Simulation summary

## orthorhombic Mn₂La₃N₅ (#71), (100) surface, 5.4 Å film
DFT-PBEsol results
remark: not the ground state
density of electronic states g(E) within roughly 0.2 eV on either side of the Fermi level: 0.438 states/eV per atom
spin polarization near EF: 21.00 %
maximum site-projected spin moment: 2.041 Bohr magnetons

## orthorhombic Ta₂CN (#36), (110) surface, 12.4 Å film
WC results
density of electronic states g(E) within roughly 0.2 eV on either side of the Fermi level: 0.475 states/eV per atom

## hexagonal GaMn₄C₂As (#187)
DFT-HSE06 results
density of electronic states g(E) within roughly 0.2 eV on either side of the Fermi level: 0.301 states/eV per atom
spin polarization near EF: 0.08 %
maximum site-projected spin moment: 2.801 Bohr magnetons

## orthorhombic AlY (#63), (001) surface, 4.4 Å film
DFT-HSE06 results
density of electronic states g(E) within roughly 0.2 eV on either side of the Fermi level: 1.060 states/eV per atom

## RhCu4Al5 (P4/m), (101) surface, 10.9 Å film
r²SCAN+rVV10 results
density of electronic states g(E) within roughly 0.2 eV on either side of the Fermi level: 0.303 states/eV per atom

## orthorhombic Ag₄Pd₃ (#71), (010) surface, 9.9 Å film
DFT-r2SCAN results
density of electronic states g(E) within roughly 0.2 eV on either side of the Fermi level: 0.398 states/eV per atom

## orthorhombic GaAgSr₂ (#38), (010) surface, 4.5 Å film
DFT-r2SCAN results
remark: doubtful
density of electronic states g(E) within roughly 0.2 eV on either side of the Fermi level: 0.593 states/eV per atom

## tetragonal Al₃Pd₂Nb (#123)
DFT-r2SCAN results
density of electronic states g(E) within roughly 0.2 eV on either side of the Fermi level: 0.302 states/eV per atom

## hexagonal CoIrRu₂ (#187)
DFT-r2SCAN results
density of electronic states g(E) within roughly 0.2 eV on either side of the Fermi level: 0.996 states/eV per atom
spin polarization near EF: 7.90 %
maximum site-projected spin moment: 1.744 Bohr magnetons

## D019 Co₃Mo (#194), (0001) surface, 6.0 Å film
DFT-PBEsol results
density of electronic states g(E) within roughly 0.2 eV on either side of the Fermi level: 1.053 states/eV per atom
spin polarization near EF: -46.57 %
maximum site-projected spin moment: 0.761 Bohr magnetons

## Ta4IrCo (P4/mcc), (101) surface, 7.8 Å film
DFT-PBEsol results
density of electronic states g(E) within roughly 0.2 eV on either side of the Fermi level: 1.030 states/eV per atom

## tetragonal ZnNiRhTa (#119)
DFT-r2SCAN results
density of electronic states g(E) within roughly 0.2 eV on either side of the Fermi level: 0.504 states/eV per atom
average Fermi velocity: 1.699 10⁵ m/s

## HfPdSi (P21/m), (010) surface, 5.8 Å film
DFT-r2SCAN results
density of electronic states g(E) within roughly 0.2 eV on either side of the Fermi level: 0.520 states/eV per atom

## MgLaPd4In2 (R-3m)
DFT (LDA) results
density of electronic states g(E) within roughly 0.2 eV on either side of the Fermi level: 0.477 states/eV per atom

## cubic Ti₃Sb (#221)
LDA (VWN)+SOC results
density of electronic states g(E) within roughly 0.2 eV on either side of the Fermi level: 1.540 states/eV per atom
average Fermi velocity: 2.261 10⁵ m/s

## CoSe₂, (100) film, about 9 Å thick, with Te for the outermost Se
DFT (LDA) results
density of electronic states g(E) within roughly 0.2 eV on either side of the Fermi level: 0.582 states/eV per atom

## monoclinic Ca₂N₂S (#15), (010) surface, 7.7 Å film
TM results
density of electronic states g(E) within roughly 0.2 eV on either side of the Fermi level: 0.492 states/eV per atom

## Co2PdNi (I-4m2)
DFT-r2SCAN results
density of electronic states g(E) within roughly 0.2 eV on either side of the Fermi level: 0.785 states/eV per atom
average Fermi velocity: 3.900 10⁵ m/s
spin polarization near EF: -66.33 %
maximum site-projected spin moment: 2.089 Bohr magnetons

## tetragonal ZnTi (#123), (101) surface, 4.5 Å film
r²SCAN+rVV10 results
density of electronic states g(E) within roughly 0.2 eV on either side of the Fermi level: 1.567 states/eV per atom

## tetragonal Al₃Ni₂Pd (#123), (110) surface, 8.2 Å film
MS0 results
remark: doubtful
density of electronic states g(E) within roughly 0.2 eV on either side of the Fermi level: 0.438 states/eV per atom

## cubic InAgAuCa (#216), (110) surface, 4.9 Å film
SG4 results
density of electronic states g(E) within roughly 0.2 eV on either side of the Fermi level: 0.558 states/eV per atom

## cubic AlCo₂Mo (#225), (110) surface, 10.3 Å film
DFT-r2SCAN results
density of electronic states g(E) within roughly 0.2 eV on either side of the Fermi level: 0.694 states/eV per atom
spin polarization near EF: 35.96 %
maximum site-projected spin moment: 1.322 Bohr magnetons

## tetragonal InPt₃ (#139), (100) surface, 6.1 Å film
MS-B86bl results
density of electronic states g(E) within roughly 0.2 eV on either side of the Fermi level: 0.857 states/eV per atom

## tetragonal MnSrSb₂ (#129), (100) surface, 6.5 Å film
BLYP results
remark: not the ground state
density of electronic states g(E) within roughly 0.2 eV on either side of the Fermi level: 0.609 states/eV per atom
spin polarization near EF: -12.28 %
maximum site-projected spin moment: 2.547 Bohr magnetons

## CoTh, (001) film, about 8 Å thick
r²SCAN+rVV10 results
density of electronic states g(E) within roughly 0.2 eV on either side of the Fermi level: 0.871 states/eV per atom

## monoclinic Al₂Pd₅ (#15), (001) surface, 3.6 Å film
r²SCAN+SOC results
remark: doubtful
density of electronic states g(E) within roughly 0.2 eV on either side of the Fermi level: 0.346 states/eV per atom

## tetragonal Cu₂Pt₃W (#123)
DFT (LDA) results
density of electronic states g(E) within roughly 0.2 eV on either side of the Fermi level: 0.555 states/eV per atom

## tetragonal CuAuCaGe₂ (#119), (100) surface, 10.6 Å film
DFT-HSE06 results
density of electronic states g(E) within roughly 0.2 eV on either side of the Fermi level: 0.357 states/eV per atom

## trigonal Ni₃Co₈Fe (#162), (10-10) surface, 3.7 Å film
DFT-r2SCAN results
density of electronic states g(E) within roughly 0.2 eV on either side of the Fermi level: 0.844 states/eV per atom
spin polarization near EF: -70.10 %
maximum site-projected spin moment: 2.932 Bohr magnetons

## tetragonal Ag₄TeO₅ (#87)
rev-vdW-DF2 results
density of electronic states g(E) within roughly 0.2 eV on either side of the Fermi level: 0.237 states/eV per atom

## SrPtCuAl5 (Imm2)
rev-vdW-DF2 results
density of electronic states g(E) within roughly 0.2 eV on either side of the Fermi level: 0.272 states/eV per atom

## PdNi2Zn3, (110) film, about 8 Å thick
DFT-r2SCAN results
remark: doubtful
density of electronic states g(E) within roughly 0.2 eV on either side of the Fermi level: 0.572 states/eV per atom